Task: estimate the PET-OMat-S (machine-learned potential) result for K2TlVSe4 in I-42m.
Answer: stiffness matrix element C11 29.38 GPa, stiffness matrix element C12 6.47 GPa, stiffness matrix element C13 5.22 GPa, stiffness matrix element C33 45.18 GPa and stiffness matrix element C44 -1.63 GPa

Task: estimate the r²SCAN+SOC result for the (110) face of Ca-Mg-Au compound CaMgAu2 in P4/mmm, #123 (4.8 Å film) (remark: doubtful: it includes the strain energy of another functional's geometry).
Answer: specific surface energy 0.8 J m-2